Formula & Symmetry & Case & Functional & Remark & E$_{form}$ [eV/atom] & measured \\
\hline
CdAl$_4$SbAsP$_2$Se & Pm & - & DFT-HSE06 & - & -0.6 & - \\
Pt$_3$S$_2$Se$_2$Te$_2$ & Cm & - & DFT-HSE06 & doubtful: it includes the strain energy of another functional's geometry & -0.4 & - \\
SrCaPdNiAs$_4$ & P1 & - & LAK & doubtful: it includes the strain energy of another functional's geometry & -0.6 & - \\
Sc$_2$AlP$_3$ & C222 & - & PET-OMAD-S (machine-learned potential) & - & -0.8 & - \\
calcium tungstate (CaWO$_4$) & I4$_1$/amd & - & DFT-r2SCAN & - & -2.8 & CaWO4 (I41/a): formation enthalpy -387 kcal/mol (298 K) \\
La$_2$NiSn$_4$ & Amm2 & - & SOGGA & doubtful: it includes the strain energy of another functional's geometry & -0.8 & - \\
Zr$_2$Ti$_4$NbN$_7$ & Immm & - & r2SCAN+rVV10 & doubtful: it includes the strain energy of another functional's geometry & -1.9 & - \\
Zr$_3$VS$_8$ & R$\bar{3}$m & 2D slab, 1-layer & r2SCAN+D3(BJ) & - & -1.5 & - \\
Y$_4$Sn$_3$Si$_5$ & C2 & - & DFT-HSE06 & - & -0.4 & - \\
Ta3V2C5 & C2/m & - & DFT-PBEsol & - & -0.6 & - \\
PtNi$_2$B & Cmcm & - & DFT-PBEsol & - & -0.3 & - \\
AuGaTe$_2$ & I$\bar{4}$2d & - & DFT (LDA) & - & -0.1 & - \\
Zr$_5$Ag & P4/mmm & - & DFT-PBEsol & - & 0.0 & - \\
TiSnSe$_4$ & P2/c & - & r2SCAN+D3(BJ) & - & -0.8 & - \\
Mg$_2$CuAl & P4mm & - & DFT-HSE06 & doubtful: it includes the strain energy of another functional's geometry & -0.1 & - \\
orthorhombic Rb2KCs3S6 & Imm2, No. 44 & - & DFT-r2SCAN & - & -1.1 & - \\
SrCaGe & F-43m & - & PBEsol+D3(BJ) & doubtful: it includes the strain energy of another functional's geometry & -0.6 & - \\
BaIrGe & P2$_1$3 & - & rev-vdW-DF2 & doubtful: it includes the strain energy of another functional's geometry & -0.6 & - \\
ScO2 & C2/m & - & MACE-MPA-0 (machine-learned potential) & - & -3.0 & - \\
HgAlGaTe2Se2 & P1 & - & DFT-PBEsol & - & -0.4 & - \\
AlGaSSe2 & Cc & - & DFT-PBEsol & doubtful: it relaxed to a cell whose proportions differ from the given one's by over 8% & -0.7 & - \\
Sc3Cu & Immm & - & r2SCAN+D3(BJ) & - & -0.1 & - \\
BaSrInGaO5 & Cm & - & DFT-r2SCAN & doubtful: it includes the strain energy of another functional's geometry & -2.5 & - \\
CuInSnTe$_2$Se$_2$ & P1 & - & PET-MAD-S 1.6+D3(BJ) (machine-learned potential) & - & -0.4 & - \\